Calculated properties

r2SCANh gives BaHfTe3 [Pnma] a calculated least direct gap of 0.50 eV, a density of 6.81 g/cm³ and an energy above competing phases of 13 meV/atom. HSEsol predicts that Ge₃SiO₈ [#65] has a calculated least direct gap of 4.74 eV, a calculated band gap with spin-orbit coupling of 4.74 eV, a density of 5.95 g/cm³ and an energy above competing phases of 36 meV/atom.